Calculated properties

With PBEsol on HSE06 geometries, we obtain for a Si vacancy (charge -1; spin moment 1 μB; 3.4 Å into the Si from the interface; nearest its centre are Si at 0.8 Å, Si at 2.1 Å and Si at 2.2 Å) in a stack of fully strained Si$_{0.5}$Ge$_{0.5}$ epilayer on (001)-oriented silicon (remark: atoms' shifts narrowly missed their lab check; one small model of the interface; atoms move off their sites) a defect-induced initial-state Si 2p core-level shift for one atom 0.8 Å from the defect center of 0.54 eV, a defect-induced initial-state Si 2p core-level shift for one atom 2.1 Å from the defect center of -0.16 eV, a defect-induced initial-state Si 2p core-level shift for one atom 2.2 Å from the defect center of -0.21 eV, a defect-induced initial-state Si 2p core-level shift for one atom 2.3 Å from the defect center of -0.24 eV, a defect-induced initial-state Si 2p core-level shift for one atom 3.4 Å from the defect center of -0.17 eV and a defect-induced initial-state Si 2p core-level shift for one atom 3.5 Å from the defect center of -0.25 eV. With PBEsol, we obtain for the band of the bend of OH bonded to Hf and Si (mixed with the wag of NH2 bonded to Hf and N; one mode per cell) at the reacting site after the step O-HfCl3* + N2H4 → O-HfCl2(NHNH2)* + HCl (earlier: HfCl4 binds at O-H and loses Cl as HCl) on Q³ α-cristobalite SiO$_{2}$(101) surface (4.9 SiOH nm⁻²) (1.6 nm² per periodic cell) (remark: such values missed their lab check in r2SCAN+rVV10; another conformer than in r2SCAN+rVV10; the product may have lower forms) a harmonic frequency ω of 1054 cm-1. With r²SCAN, we obtain for an O vacancy with added S near the interface of amorphous HfO2 on amorphous SiO2 (1.2 Å into the amorphous HfO2 from interface 1) (remark: one site in one model; a nearby site is lower; a lower state of another sort isn't counted; a lower structure may be missing; includes a wider rearrangement of the stack; not checked against measurements) a sulfur binding energy (positive when bound, relative to the free atom) for a charge-conserving reaction at q = +2 of 2.48 eV and a binding energy E$_{b}$ referenced to an isolated S atom, positive for a bound state, for the Fermi level at the middle of the amorphous HfO$_{2}$ band gap of 4.60 eV. Calculations on aqueous-phase B–O bond scission by OH⁻ in the borosilicate glass model cluster [BF$_{3}$-OSiH$_{3}$]⁻ (explicit solvation by 3 extra waters, 1 molar etchant, direct channel, not via an adduct) with PBE0-D3(BJ)/SMD//B3LYP-D4 (remark: this method missed its lab check; continuum solvation is poor at so high a charge) yield a ΔG of the reactant complex vs. separated reactants (25 °C) of 35.0 kJ mol⁻¹, a TS ΔG relative to infinitely separated reactants, B-O bond formation, B-O bond cleavage and H transfer, 25 °C of 198.0 kJ mol⁻¹ and a relative free energy of the product complex (PC) at 25 °C, with the sum of the isolated reactants set to zero of 4.2 kJ mol⁻¹. Calculations on a shorted metal-ferroelectric-metal structure of Pca2_1 ZrO$_{2}$(001) with Ti-terminated TiN(111) as top and bottom electrodes (8 cation planes thick, rock-salt TiN strained to fit the film, abrupt single-domain model, polarization counted from cubic fluorite, with 1/2 N added for each outermost cation at its top interface, polarized away from the top interface, planes counted from the interface that the polarization points away from) with r2SCAN+rVV10 (remark: not checked against measurements) yield a PDOS of cation plane 7 at the Fermi level of 0.096 per eV per cation and a PDOS of cation plane 8 at the Fermi level of 0.34 per eV per cation. With r²SCAN, we obtain for interstitial H near the interface of SiO$_{2}$ on the polar faces of GaN (1.5 Å into the amorphous SiO2 from interface 1, the Ga face, (0001), of GaN against SiO2, bonded to 1 O at charge +1, bonded to 1 Ga at charge -1, Fermi level at the VBM of GaN, against H2 molecules) (remark: one site in one model; not checked against measurements) an E$_{f}$ (q = +1) of -2.00 eV and an E$_{f}$ (q = -1) of 1.76 eV. With r2SCAN+rVV10 on rescaled r2SCAN geometries, we obtain for F bound to the Al vacancy in Ni$_{2}$Al$_{3}$ (space group P$\bar{3}$m1) (lowest-energy Al site, F coordinated by 2 Al, one Ni atom moved from its own sublattice to the Al sublattice) (remark: not checked against measurements; includes the vacancy's move to another kind of site) an interstitial F–vacancy binding energy without zero-point correction (positive = attractive) of 0.77 eV and a F–vacancy binding energy (relative to interstitial F, positive for attraction, with r2SCAN ZPE correction) of 0.77 eV. Calculations on cleavage along a (0001) plane doped with Cr at Ru sites in Ru (space group P6$_{3}$/mmc) (Cr coverage 3.95 atoms nm⁻² or 1 per 4 primitive 1×1 cells, no net cell charge, cleavage through a 2.13 Å interlayer gap) with r²SCAN (remark: r2SCAN probably overstates the clean faces' magnetism) yield a normal traction T$_{n}$ at rigid opening δ = 0.25 Å of 30.4 GPa, a normal traction T$_{n}$ at rigid opening δ = 0.45 Å of 37.1 GPa, a normal traction T$_{n}$ at rigid opening δ = 0.55 Å of 37.7 GPa, a normal traction T$_{n}$ at rigid opening δ = 0.65 Å of 37.2 GPa, a normal traction T$_{n}$ at rigid opening δ = 0.9 Å of 33.2 GPa and a normal traction T$_{n}$ at rigid opening δ = 1.4 Å of 21.4 GPa. With HSE06 on r2SCAN geometries, we obtain for an O atom (bonded to 1 In, 2 Ga and 1 Zn; 2.88 Å from the defect) at an O vacancy with one H 4.1 Å away (charge +1; as H on metal; the missing O was bonded to 2 Ga and 1 Zn; the metals nearest to the vacant site are Zn at 2.0 Å, Ga at 2.5 Å, Ga at 3.3 Å, In at 3.6 Å and In at 3.7 Å) in a-InGaZnO$_{4}$ (low density, 4.75 g/cc) (remark: such values missed their lab check; a learned potential made the glass; includes a lasting rearrangement of the glass) a ¹⁷O quadrupole coupling C_Q (eQV_zz/h) of 1.23 MHz. With r2SCAN ΔSCF, we obtain for Cl on C's site next to Si on C's site in 4H-SiC (space group P63mc) (4H polytype, charge +1, on the C site with 4 Si at 1.88 to 1.90 Å and the C site with 4 Si at 1.89 Å, atom: Si with 4 Si at 2.13 to 2.17 Å, part of the defect) (remark: such values missed their lab check; the frozen core may make Si's shifts 10 to 20% too large) a Si 2p binding energy minus its site-averaged value in the defect-free lattice of -2.49 eV, an initial-state Si 2p binding-energy shift with respect to the Si site average in the pristine crystal of -2.19 eV and a final-state contribution to the Si 2p core-level shift relative to the average over Si sites in the perfect crystal of -0.30 eV. Calculations on a carbon dopant on an oxygen site adjacent to a titanium dopant on a hafnium site (CO–TiHf) in o-HfO$_{2}$ (space group Pca2$_{1}$) (charge +1, spin 1/2, on the O site with 3 Hf at a mean 2.10 Å, about C1 symmetry, nucleus: O with 1 C at 1.41 Å, 2 Hf at 2.18 to 2.42 Å and 1 Ti at 2.20 Å, 1.41 Å from the atom with the most spin) with PBEsol on HSE06 geometries (remark: this charge is never the stable one; the electron may be partly the host's own) yield a ¹⁷O A$_{iso}$ of -2.73 MHz, a uniaxial hyperfine constant b of the oxygen-17 nucleus (A∥ = a + 2b) of -14.0 MHz, a ¹⁷O quadrupolar coupling constant C$_{Q}$ of -6.00 MHz and a local spin population from Voronoi analysis of 0.089 electrons. Calculations on H$_{2}$O(ads) → OH(ads) + H(ads) on Rh(211) at a CH$_{2}$CHCH$_{2}$ precoverage of 2.8 nm⁻² (slab cell with a surface area of 1.07 nm²) with RPBE//rev-vdW-DF2 (remark: any barrier to entering the layer is left out) yield a transition-state energy relative to the gas-phase reactant of 0.88 eV. With r2SCAN+rVV10, we obtain for a bilayer of GaSe-type GaInSe2 (Se-Ga-In-Se from the bottom) in AbbA CaaC stacking (sites lettered from the bottom, anions in capitals) an interlayer spacing d (between the facing atomic planes) of 3.225 Å, a rigid-layer shear mode frequency of 12.2 cm-1 and a rigid-layer LBM frequency of 23.3 cm-1. With r2SCAN+rVV10//rev-vdW-DF2, we obtain for SiH$_{2}$I$_{2}$ on Si-terminated tetragonal MoSi$_{2}$(112) in the presence of preadsorbed fluorine (14.5 × 10¹⁴ atoms/cm²) (slab cell with a surface area of 1.24 nm²) (remark: the same calculation in rev-vdW-DF2 missed its lab check on clean surfaces; the surface itself rearranges; an adsorbed state may be short-lived; the layer has a lower arrangement that the search missed; may include a further rebuilding of the surface) an adsorption energy E$_{ads}$ (negative = bound) of -0.44 eV and a ΔΔE_ads vs. clean surface (positive = weaker binding) of 0.21 eV. With r2SCAN + one-dimensional multiphonon theory with HSE06 coupling, we obtain for a chromium dopant on a titanium site (CrTi) in anatase (TiO$_{2}$) (spin-polarized, total moment 2 μB at charge state 0 and 3 μB at charge state -1) (remark: the carrier changes its orbital on the way; the host also self-traps holes; from an extrapolated curve; other routes probably dominate; such values missed their lab check badly, and real capture can be far faster) a direct multiphonon-emission cross section for valence-band hole capture at room temperature, q = -1 of 3.2e-17 cm². With harmonic transition-state theory on RPBE//rev-vdW-DF2, we obtain for the reaction Ir(Cp)* → Ir(cyclo[CCHCHCHCH])* + H* on Ir(100) (remark: an adsorbate's ring lies on the surface, and has nearly left its metal) a common logarithm of the rate constant of the back reaction in s⁻¹ per site, at 300 °C and unit coverages of 4.8.